Q: What does DFT-r2SCAN give for Ag2CdGeTe3Se (#8)?
A: The isotropic shear modulus μ (Hill approximation) is 14.09 GPa, the E_Hill is 38.18 GPa, the isotropic Poisson ratio (VRH) is 0.355, the polycrystalline P-wave velocity is 3.280 km/s and the transverse acoustic velocity v_T in polycrystalline form is 1.554 km/s.

Task: estimate the DFT-r2SCAN result for TiRh7 (#225) (-2% isotropic strain within the (110) plane).
Answer: mean biaxial stress (tension positive) -12.25 GPa

Q: What does DFT-PBEsol give for ordered MnAl1.5Ga1.5 (#35)?
A: The E_f is -0.1 eV atom⁻¹.

Task: estimate the DFT-PBEsol result for Zr2Ti2Ag (Cmmm).
Answer: N(E) within ~0.2 eV of E_F 1.084 states/eV per atom, isotropic shear modulus μ (Hill approximation) 41.27 GPa, E_Hill 110.0 GPa, isotropic Poisson ratio (VRH) 0.333, polycrystalline P-wave velocity 4.916 km/s and transverse acoustic velocity v_T in polycrystalline form 2.462 km/s

Q: What does r2SCAN+rVV10 give for MoHf2Se3Te3 (#156)?
A: The mass density is 7.560 g/cm³, the mean nearest-neighbour distance is 2.712 angstrom, the unit-cell parameter a is 3.725 angstrom, the cell length c is 19.61 angstrom and the average distance from the Hf site to its 6 nearest neighbors is 2.705 angstrom.

Task: estimate the DFT-HSE06 result for ZrPt2Si2 (#139) (constrained to the ZrNi2Si2 lattice).
Answer: calculated band gap 0.0 eV

Q: What does DFT-HSE06 give for MnFeHfGa2 (#119) (remark: doubtful)?
A: The atomic volume is 17 Å³/atom.

Q: What does DFT-r2SCAN give for Ta3Ti3WIr5 (Cmm2) (at 2.5 GPa)?
A: The longest Ta bond length in the first coordination shell is 3.509 angstrom and the change in cell volume is -0.936 %.

Task: estimate the DFT-HSE06 result for C5Cl3MnO5Sn (#14) (-1% isotropic strain within the (001) plane).
Answer: calculated minimum direct band gap 4.698 eV

Task: estimate the mBEEF result for SnO (Cmce) (at 2 GPa).
Answer: calculated minimum direct band gap 1.877 eV
Measurements on SnO (P4/nmm) at ambient pressure find a smallest direct gap of 2.5 eV.

Q: What does DFT-PBEsol give for ordered Sc2S0.5Se2.5 (#12) (uniaxial strain ∥ [100]: +2.4%)?
A: The calculated band gap is 0.0 eV.

Task: estimate the DFT-PBEsol result for Co6In5Al (#65).
Answer: lowest ω_opt(Γ) (< 0 if imaginary) 88.02 1/cm